trigonal GaPb7Sn (P312) by PET-MAD-S 1.6 (machine-learned potential) → transverse speed of sound in a polycrystal 0.720 km/s, elastic Debye temperature 78.64 K
monoclinic Cd2Cs2OSe2 (C2/m) by PBEsol → transverse speed of sound in a polycrystal 1.574 km/s, elastic Debye temperature 170.7 K
orthorhombic Ba4Bi4MgZn (I222) by PET-OMat-S (machine-learned potential) → transverse speed of sound in a polycrystal 1.486 km/s, elastic Debye temperature 144.4 K
ZrCrGe (P-62m) by PBEsol → transverse speed of sound in a polycrystal 3.455 km/s, elastic Debye temperature 452.9 K
monoclinic HgMgS2 (Cm) by PBEsol → transverse speed of sound in a polycrystal 1.822 km/s, elastic Debye temperature 212.5 K
trigonal Co4CuNi (P3m1) by r2SCAN → transverse speed of sound in a polycrystal 3.144 km/s, elastic Debye temperature 473.5 K
Fe3Co (P4/nmm) by PBEsol → transverse speed of sound in a polycrystal 3.413 km/s, elastic Debye temperature 509.2 K
VIn3Ga (R-3m) by MACE-MPA-0 (machine-learned potential) → transverse speed of sound in a polycrystal 2.245 km/s, elastic Debye temperature 259.6 K
Rb3NbSeSTe2 (Cm) by PET-OMat-S (machine-learned potential) → transverse speed of sound in a polycrystal 1.231 km/s, elastic Debye temperature 118.5 K
Ag4CuNiAl2Te8 (C2) by PET-OMat-S (machine-learned potential) → transverse speed of sound in a polycrystal 1.012 km/s, elastic Debye temperature 110.8 K
Ca4BiAsO (Cmcm) by SevenNet-l3i5+D3(BJ) (machine-learned potential) → transverse speed of sound in a polycrystal 2.021 km/s, elastic Debye temperature 233.3 K
monoclinic GeNb2Si5Ti (C2) by r2SCAN → transverse speed of sound in a polycrystal 4.972 km/s, elastic Debye temperature 666.2 K
trigonal Bi10La6NbTi (P-31m) by PET-OMat-S (machine-learned potential) → transverse speed of sound in a polycrystal 1.655 km/s, elastic Debye temperature 176.5 K
orthorhombic AuTa2W (Ama2) by EAM (force field) → transverse speed of sound in a polycrystal 2.058 km/s, elastic Debye temperature 262.2 K
monoclinic Co2IrNi3W2 (Pm) by MACE-MPA-0 (machine-learned potential) → transverse speed of sound in a polycrystal 2.936 km/s, elastic Debye temperature 422.5 K
tetragonal AgCuHgS4Si (I-4) by r2SCAN → transverse speed of sound in a polycrystal 2.048 km/s, elastic Debye temperature 250.0 K